Computed values

The reaction [C4H9O3P]H* + Ru(EtCp)(dmpd) → [C4H9O3P]Ru(EtCp)* + Hdmpd (Ru(EtCp)(dmpd) = (2,4-dimethylpentadienyl)(ethylcyclopentadienyl)ruthenium) at a full inhibitor layer of butylphosphonic acid (bound by BuPO3H2 + OH* → PC4H10O3* + H2O; 3.4 per nm²) on amorphous SiO2 with 4.1 OH per nm² (1.45 nm² cell, gas at 10 Pa) was studied in transition-state theory on optB88-vdW//r2SCAN+rVV10 (remark: not checked against measurements; a higher saddle may lie on the way; an unconfirmed saddle; one patch of a glass that a learned potential made; the slab has a lower form; with estimated vibrations), where its Arrhenius activation energy of the reaction from the adsorbed state (250 °C) equals 1.51 eV, its log10 of the rate constant of the reaction from the adsorbed state in s⁻¹ (250 °C) equals -0.4, its log10 of the reverse rate constant in s⁻¹ (250 °C) equals 0.8 and its log10 of the forward rate per site in s⁻¹, ignoring the reverse reaction (250 °C) equals -5.9.
Within r2SCAN+rVV10//rev-vdW-DF2, the reaction CH3CH* → CH3C* + H* on Ir(211) (remark: the same calculation in rev-vdW-DF2 missed its lab check) is found to have an activation barrier from the adsorbed reactant of 0.31 eV.
Re substituting for Mo at the Σ3 (111)[1-10] symmetric tilt grain boundary in bcc Mo (one Re atom per 0.17 nm² of boundary, pulled along its normal at 0 K with the lateral lattice held, 30-site bicrystal 4.5 Å across at its narrowest with boundaries 14 Å apart, strain counted from the clean bicrystal's length, tension positive) was studied in RPBE (remark: not fully relaxed), where its normal stress (at 18.75% strain) equals 21.0 GPa, its normal stress (at 19.5% strain) equals 20.1 GPa and its normal stress (at 21% strain) equals 22.8 GPa.
The point defect W(Zr) in HfZrO4 [P-1] (alloy with an ordered atomic arrangement) was studied in r²SCAN (remark: the spin is unsure), where its unpaired electrons (charge +2) equals 0.0, its unpaired electrons (charge +1) equals 1, its unpaired electrons (charge 0) equals 2, its unpaired electrons (charge -1) equals 1, its local moment on the W atom (charge +1, in its PAW sphere) equals 0.85 μB and its local moment on the W atom (charge 0, in its PAW sphere) equals 1.65 μB.
An O atom (neighbours Ga at 1.84 Å (which has 5 O), Ga at 1.85 Å (3 O), Zn at 2.04 Å (5 O); 3.39 Å from the defect) at an O vacancy holding two H (charge +1; as H2; the missing O was bonded to 3 Ga; nearest metals Ga at 1.7 Å, Ga at 2.6 Å, Ga at 2.8 Å, Ga at 2.9 Å and Ga at 3.4 Å) in a-GaZnO (Ga:Zn = 5:1) was studied in HSE06 on r2SCAN geometries (remark: a learned potential made the glass; this form is never the stable one in HSE06), where its net s spin on the atom (in its PAW sphere) equals 0.008 electrons and its net p spin on the atom (in its PAW sphere) equals 0.061 electrons.
a pair of neutral B and Zn atoms in vacuum (most stable electronic state found within the spin-unrestricted approach) was studied in scalar-relativistic Hartree-Fock (remark: unlike r2SCAN's), where its net number of unpaired spins (0.5 Å apart) equals 3.
One CH4 molecule in amorphous silicon oxycarbide with 9% C and no H (modelled as Si42C10O64) (at one cell's bottleneck, in a ring of 12 Si, 1 C and 11 O atoms, centred 2.7 Å from the nearest atom of the undisturbed glass, closest contact H to O 2.16 Å) was studied in PBE0-D3(BJ) on r2SCAN+rVV10 geometries (remark: not checked against measurements; the glass is a bond-switching model), where its barrier to permeation (highest point of the easiest path through the glass, relative to the free gas) equals -0.03 eV and its barrier to diffusion (highest point of the easiest path through the glass, relative to the lowest site) equals 0.32 eV.
Within HSE06 on r2SCAN geometries, a Zn atom (neighbours O at 1.94, 1.97, 2.00 and 2.14 Å; H at 1.97 Å; nearest metal Zn at 2.86 Å; 1.97 Å from the defect) at interstitial H (charge 0; as H on metal; nearest metals Zn at 1.8 Å, Zn at 2.0 Å, In at 2.2 Å, Zn at 3.1 Å and Zn at 3.1 Å) in a-InZnO (In:Zn = 1:2) (remark: a learned potential made the glass; the structure isn't a minimum in HSE06; this form is never the stable one in HSE06) is found to have a net s spin on the atom (in its PAW sphere) of -0.008 electrons, a net p spin on the atom (in its PAW sphere) of -0.006 electrons and a net d spin on the atom (in its PAW sphere) of 0.025 electrons.
Within r2SCAN-D4/SMD//B3LYP-D4, B–N bond cleavage in B(OH)2-NHSiH3 (a cluster model of SiBN) by HF2⁻ in aqueous solution (with 3 extra explicit water molecules and 1 M etchant, via an associative route) (remark: this method missed its lab check) is found to have a Gibbs energy barrier at 25 °C (largest rise from the reactants or any minimum reached first) of 61.7 kJ/mol and a log10 of the Eyring rate per bond in s⁻¹ (25 °C, 1 mol/L of etchant) of 2.0.
the surface reaction RuO(ads) → Ru(ads) + O(ads) on Ru(0001) was studied in r2SCAN+rVV10//rev-vdW-DF2 (remark: the same calculation in rev-vdW-DF2 missed its lab check), where its activation barrier from the adsorbed reactant equals 0.27 eV.
a polar o-phase (Pca21) HfO2 (110) film with 8 layers of metal ions and vacuum on both sides (P ∥ c, 3 H2O(ads) per face, 36 Å² cell) was studied in LDA on r2SCAN+rVV10 geometries (remark: not checked against measurements; sensitive to the arrangement of H), where its magnitude of the difference between its faces' vacuum levels equals 0.01 eV.
Within PW6B95-D3(BJ)//ωB97X-D3(BJ), the gas-phase abstraction Ni(dmap)2 + OH → Ni(CH3N(CH3)CH2CH(CH2)O)(dmap) + H2O (dmap: 1-dimethylamino-2-propoxide) (remark: the same calculation in ωB97M-V missed its lab check on transition metals' reaction enthalpies) is found to have a reaction enthalpy at 298 K of -61.9 kJ/mol.
Within RPBE//r2SCAN+rVV10, initially bare CoSi2(111), ending in a Si-Co-Si trilayer, after adsorbing 16.4 H per nm² (1.10 nm² cell) is found to have a work function of 4.48 eV and a change in work function from the unmodified surface of -0.57 eV.
hexagonal Laves phase MoBe2 (r2SCAN-optimized geometry) was studied in LAK + Boltzmann transport with a constant mean free path (remark: the same calculation in r2SCAN missed its lab check; the mean Hall coefficient's sign depends on the scattering that is assumed), where its ordinary weak-field Hall coefficient at 295 K (negative if electron-like) (field along a) equals 1.69 ×10⁻¹⁰ m³/C, its ordinary weak-field Hall coefficient at 295 K (negative if electron-like) (field along c) equals 4.15 ×10⁻¹⁰ m³/C and its ordinary weak-field Hall coefficient at 295 K (negative if electron-like) (averaged over directions) equals 2.51 ×10⁻¹⁰ m³/C.
Within rev-vdW-DF2//r2SCAN+rVV10, the reaction Si2Cl6(g) → Si2Cl5* + Cl* (dissociative adsorption) at two neighbouring rebonded atoms at a step's foot (bare Si and bare Si) on otherwise H-covered Si(001)-2×1 with rebonded SB steps (4.73 nm² cell) (remark: not checked against measurements) is found to have an adsorption energy before reaction (negative if bound) of -1.49 eV and a reaction energy (from the separated reactants to the product) of -2.90 eV.
Within r²SCAN, oxygen at the coincidence-lattice interface between the (111) face of Rh and the (001) face of TiN (Rh-site substitutional solute 0.7 Å off the interface plane, 1 solute per 1.00 nm², 16:11 surface-cell ratio, 4.3° in-plane rotation, TiN under 2.4% and -0.8% strain) (remark: not checked against measurements; an idealized interface, with no sites tried inside the TiN; the solute relaxes over 1 Å off that site) is found to have a segregation energy from an interstitial site in bulk Rh (negative if bound) of -1.88 eV.
single Mo atom on freestanding 1H-MoS2 monolayer with two adjacent S vacancies in the top S layer was studied in HSE06+rVV10 on r2SCAN+rVV10 geometries (remark: the same calculation in r2SCAN+rVV10 missed its lab check), where its binding energy (at its deepest site, against the free atom, positive if bound) equals 4.23 eV, its energy relative to the free atom (at the transition state for passing through) equals -1.63 eV, its energy relative to an adatom on the pristine sheet (at its deepest site) equals -3.02 eV and its energy relative to an adatom on the pristine sheet (at the transition state for passing through) equals -0.42 eV.
Within rev-vdW-DF2, the reaction SiF2* → SiF* + F* on Si-terminated Mo5Si3(110) (remark: this method missed its lab check) is found to have an activation barrier from the adsorbed reactant of 0.93 eV and an energy of the transition state relative to the gas-phase reactant of -1.29 eV.
the reaction 2 Ni(tmeda)Cl2(g) + 8 SiHCl3(g) → Ni2Si(s) + 2 tmeda(g) + 7 SiCl4(g) + 4 H2(g) (tmeda: tetramethylethylenediamine) was studied in rev-vdW-DF2 (remark: this method missed its lab check, putting depositions too far uphill), where its electronic reaction energy equals -3.27 eV, its reaction free energy with each gas at 1 bar (200 °C) equals -5.05 eV, its reaction free energy with each gas at 1 bar (300 °C) equals -5.35 eV and its reaction free energy with each gas at 1 bar (400 °C) equals -5.65 eV.
Within B2GP-PLYP-D3(BJ)//ωB97X-D3(BJ), the dipolar dissociation (DD) channel e⁻ + SiH3(NH2) → H⁻ + [SiH2(NH2)]⁺ + e⁻ (gas phase) (remark: not checked against measurements) is found to have a thermochemical threshold energy at 0 K of 9.88 eV.
Within r2SCAN + Boltzmann transport with a constant mean free path, BaMg4Si3 [P4/mmm] (r2SCAN structure) (remark: not checked against measurements) is found to have a transverse orbital magnetoresistance Δρ/ρ (averaged over three axes, with field times mean free path at 100 T nm) of 3.8 %, a transverse orbital magnetoresistance Δρ/ρ (averaged over three axes, with field times mean free path at 1000 T nm) of 120 %, a longitudinal orbital magnetoresistance Δρ/ρ (averaged over three axes, with field times mean free path at 100 T nm) of 0.83 % and a longitudinal orbital magnetoresistance Δρ/ρ (averaged over three axes, with field times mean free path at 1000 T nm) of 5.1 %.
Within r2SCAN+rVV10//rev-vdW-DF2, SiH(CH3)3* on Ni(111) (remark: the same calculation in rev-vdW-DF2 missed its lab check) is found to have an adsorption energy (negative if bound) of -0.48 eV and a formation energy (against CH4(g), SiH4(g) and H2(g)) of 0.25 eV.
Within ωB97M-V/SMD//B3LYP-D4, the aqueous cleavage of the Si-N bond of SiH3-NHSiH3 (a cluster model of hydrogen-rich nitride or polysilazane) by H3PO4 (3 further explicit waters, etchant at 1 mol/L, an alternative to the lowest path found, associative path) (remark: this method missed its lab check; rough, as a constrained structure stands in for a saddle; ωB97M-V's Si-N barriers are far below those from measured etch rates) is found to have a Gibbs energy barrier at 25 °C (largest rise from the reactants or any minimum reached first) of 65.5 kJ/mol.
Within r2SCAN+rVV10, a surface N atom (bonded to 3 Al, and to Ru of the adsorbate; level with the adsorbate-free surface's top heavy atom; one of 2 alike) beside intact adsorbed RuCp2 on clean (10-10)-oriented AlN surface (adsorbate coverage of 1.08 per nm²) (remark: partly dissociated, with a bond stretched by over 18%) is found to have a shortest bond length N-Al of 1.81 Å, a longest bond length N-Al of 1.88 Å and a bond length N-Ru (to the adsorbate) of 2.30 Å.